Computed values

| formula | space group | system | observed | theory | calculated band gap [eV] |
|---|---|---|---|---|---|
| CdTeMoO6 | P-421m, No. 113 | 2D sheet, 1 layer | bulk CdTeMoO6 (tetragonal, P-421m): band gap 3.59 eV | r²SCAN+D3(BJ) | 3.56 |